DFT results

[hybrid DFT (HSE06)] HfMoSi (P31m), niobium substituting for molybdenum, substitution level 1/9: density of states within about 0.4 eV of the Fermi level = 0.610 states/eV per atom
[optB88-vdW] Ti4Ag3 (I4/mmm), hafnium substituting for titanium (site 1 of 2), substitution level 1/20: density of states within about 0.4 eV of the Fermi level = 0.718 states/eV per atom
[hybrid DFT (HSE06)] Ag2GaGeTe4 (I-4), neutral antisite germanium on the silver sublattice (site 1 of 2), simulation box of 32 atoms: density of states within about 0.4 eV of the Fermi level = 0.298 states/eV per atom
[LDA+SOC] Ti8Ga4CN3 (P-3m1): density of states within about 0.4 eV of the Fermi level = 0.432 states/eV per atom
[hybrid DFT (HSE06)] Sr2Zn7Al (C222): density of states within about 0.4 eV of the Fermi level = 0.414 states/eV per atom
[DFT (PBEsol)] BaCa (R-3m), neutral interstitial krypton atom, simulation box of 32 atoms: density of states within about 0.4 eV of the Fermi level = 1.436 states/eV per atom
[N12] Hf2Si (dihafnium silicide) (I4/mcm), cadmium substituting for silicon, x_Cd = 25%: density of states within about 0.4 eV of the Fermi level = 0.733 states/eV per atom
[hybrid DFT (HSE06)] LaRh2Si2N (I4/mmm): density of states within about 0.4 eV of the Fermi level = 0.272 states/eV per atom
[hybrid DFT (HSE06)] Mo3Rh5 (Amm2), tungsten substituting for molybdenum (site 3 of 3), substitution level 1/12: density of states within about 0.4 eV of the Fermi level = 0.545 states/eV per atom
[DFT (PBEsol)] La3HfSb5 (P6_3/mcm), neutral missing antimony atom (7-fold site), simulation box of 36 atoms: density of states within about 0.4 eV of the Fermi level = 0.347 states/eV per atom
[DFT (PBEsol)] Ca2Co4Ga5Ge (Cm), dopants close together: density of states within about 0.4 eV of the Fermi level = 0.639 states/eV per atom, interaction energy of the pair (negative for attraction) = -0.100 eV
[r2SCAN+SOC] Zr3CuAl3Si2 (P31m): density of states within about 0.4 eV of the Fermi level = 0.351 states/eV per atom
[hybrid DFT (HSE06)] TiNbMoAl5 (P4/mmm): density of states within about 0.4 eV of the Fermi level = 0.411 states/eV per atom
[DFT (LDA)] La6Ge2AsTe3 (P-1), neutral missing tellurium atom (site 2 of 2), simulation box of 36 atoms: density of states within about 0.4 eV of the Fermi level = 0.381 states/eV per atom
[vdW-DF-cx] AgCuO2 (P6_3/mmc), neutral interstitial hydrogen atom, simulation box of 32 atoms: density of states within about 0.4 eV of the Fermi level = 0.781 states/eV per atom, spin polarisation near the Fermi level = 0.25 %, net spin moment of the cell = 0.410 μB, largest spin moment on one atom = 0.034 μB
[EV93] TiNb3C2As2 (P3m1): density of states within about 0.4 eV of the Fermi level = 0.312 states/eV per atom
[r2SCAN+SOC] Y2Ir4Ge3Si (P-4m2), neutral missing iridium atom (site 1 of 3), simulation box of 30 atoms: density of states within about 0.4 eV of the Fermi level = 0.467 states/eV per atom
[TM] Nb3AlC (Cmcm), neutral antisite aluminum on the niobium sublattice (15-fold site), simulation box of 30 atoms: density of states within about 0.4 eV of the Fermi level = 0.472 states/eV per atom
[DFT (PBEsol)] famatinite Cu3SbS4, tellurium substituting for sulfur, substitution level 1/16: density of states within about 0.4 eV of the Fermi level = 0.366 states/eV per atom
[DFT (LDA)] Y3Ir2Pd (Cmmm), Co substituting for Ir, 12.5% Co: density of states within about 0.4 eV of the Fermi level = 0.517 states/eV per atom, spin polarisation near the Fermi level = -2.62 %, net spin moment of the cell = 0.298 μB, largest spin moment on one atom = 0.377 μB
[AM05] HfWSi (Pnma), tantalum substituting for hafnium, substitution level 1/8: density of states within about 0.4 eV of the Fermi level = 0.441 states/eV per atom
[r2SCAN+rVV10] Mo2SnSe6 (Cm), neutral antisite selenium on the molybdenum sublattice (site 2 of 2), simulation box of 27 atoms (remark: doubtful: the cells may differ in a second way, such as a distortion that only some of them made, so their differences needn't come from the stated change): density of states within about 0.4 eV of the Fermi level = 0.281 states/eV per atom
[DFT (r2SCAN)] Hf3ZrN (Pm-3m), neutral antisite zirconium on the hafnium sublattice, simulation box of 35 atoms: density of states within about 0.4 eV of the Fermi level = 0.799 states/eV per atom
[DFT (PBEsol)] cubic perovskite SrFeO3 (Pm-3m), Zr substituting for Sr, 25% Zr: density of states within about 0.4 eV of the Fermi level = 0.428 states/eV per atom, spin polarisation near the Fermi level = -48.27 %, net spin moment of the cell = 12.48 μB, largest spin moment on one atom = 2.530 μB
[rVV10] La2PtSi2 (C2/m), neutral H interstitial, 30-atom cell (remark: doubtful: the average over energy may be far from the value at the Fermi level itself, and can even change the other way): density of states within about 0.4 eV of the Fermi level = 0.621 states/eV per atom
[r2SCAN+D3(BJ)] Ti3Nb2CN4 (I4mm), neutral missing nitrogen atom (site 2 of 4), simulation box of 50 atoms: density of states within about 0.4 eV of the Fermi level = 0.386 states/eV per atom
[DFT (r2SCAN)] Y3Zr3TaN8 (R-3m), neutral Zr vacancy, 30-atom cell: density of states within about 0.4 eV of the Fermi level = 0.096 states/eV per atom
[hybrid DFT (HSE06)] Ag2ZnAsS4 (I-4), Ge substituting for As, 1 in 4 (remark: doubtful: the cells may differ in a second way, such as a distortion that only some of them made, so their differences needn't come from the stated change): density of states within about 0.4 eV of the Fermi level = 0.140 states/eV per atom
[hybrid DFT (HSE06)] Y6GeP2Se3 (P-1), neutral interstitial selenium, simulation box of 36 atoms: density of states within about 0.4 eV of the Fermi level = 0.243 states/eV per atom
[DFT (r2SCAN)] SrPdAg4 (F-43m), lanthanum substituting for strontium, substitution level 1/4 (remark: doubtful: the average over energy may be far from the value at the Fermi level itself, and can even change the other way): density of states within about 0.4 eV of the Fermi level = 0.325 states/eV per atom
[DFT (PBEsol)] FeB-type zirconium monogermanide, hafnium substituting for zirconium, substitution level 1/16 (remark: doubtful: the average over energy may be far from the value at the Fermi level itself, and can even change the other way): density of states within about 0.4 eV of the Fermi level = 0.305 states/eV per atom
[DFT (PBEsol)] Ca3MnN4 (Pmn21), Na substituting for Ca (site 1 of 2), 1 in 12: density of states within about 0.4 eV of the Fermi level = 0.358 states/eV per atom, spin polarisation near the Fermi level = 65.60 %, net spin moment of the cell = 3 μB, largest spin moment on one atom = 0.607 μB